Simulation summary

LiN3 (space group C2/m) by HSEsol -> atomic volume 10.5 Å^3/atom